Crystal  Space group  Case  Theory  Result  lab value
NiRuSi2  P21, No. 4  ε_biax = -2.4% in the (001) plane  PET-OMat-S+D3(BJ) (machine-learned potential)  E_strain 16.42 meV per atom; average in-plane stress (σ_xx + σ_yy)/2 (tensile > 0) -9.680 GPa  -
sulfur (S)  P3121, No. 152  -  PBE+D4  K_0 20 GPa  S (orthorhombic, Fddd): bulk modulus = 7.7 GPa
Co3Ni2Si10  R-3m  -2.4% biaxial strain in the (11-20) plane  DFT-PBE  calculated bandgap 0.0 eV  -
AlCuSSe  Pmm2, No. 25  -  DFT-PBEsol  lowest optical phonon frequency at Γ (imaginary shown as negative) 80.09 cm^-1  -